According to PBEsol, RuAl2 in I4/mmm (+1% uniaxial strain along [110]) has a reflectance at 589 nm of 44.50 %, a 589 nm refractive index of 4.832, a k at 589 nm of 0.901, a 193 nm refractive index of 2.152 and a k at 193 nm of 2.945.
At the SCAN level, Hf3Sn in Pm-3m shows a reflectance at 589 nm of 55.67 %, a 589 nm refractive index of 2.678, a k at 589 nm of 3.261, a 193 nm refractive index of 2.030 and a k at 193 nm of 2.632.
According to r2SCAN, K2RuF6 in P-3m1 has a reflectance at 589 nm of 6.314 %, a 589 nm refractive index of 1.671, a k at 589 nm of 0.001, a 193 nm refractive index of 2.056 and a k at 193 nm of 0.117.
According to r2SCAN, Al3Au2HfPtZr2 in Amm2 ((001) biaxial strain, ε = -1.5%) has a reflectance at 589 nm of 51.36 %, a 589 nm refractive index of 3.530, a k at 589 nm of 2.917, a 193 nm refractive index of 1.919 and a k at 193 nm of 2.112.
According to PBEsol, AuIn2Ni2Pd in Cmmm has a reflectance at 589 nm of 57.91 %, a 589 nm refractive index of 2.120, a k at 589 nm of 3.227, a 193 nm refractive index of 1.167 and a k at 193 nm of 1.733.
At the r2SCAN level, h-Al2Ti (+4.5% shear deformation between [001] and [010]) shows a reflectance at 589 nm of 55.96 %, a 589 nm refractive index of 3.237, a k at 589 nm of 3.384, a 193 nm refractive index of 1.465 and a k at 193 nm of 3.113.
According to PBEsol, InGa2AlSb4 in Ama2 has a reflectance at 589 nm of 44.48 %, a 589 nm refractive index of 4.032, a k at 589 nm of 1.931, a 193 nm refractive index of 0.733 and a k at 193 nm of 2.099.
According to LDA, MoS2Se4Ta2 in P3m1 has a reflectance at 589 nm of 37.71 %, a 589 nm refractive index of 3.903, a k at 589 nm of 1.011, a 193 nm refractive index of 1.758 and a k at 193 nm of 2.230.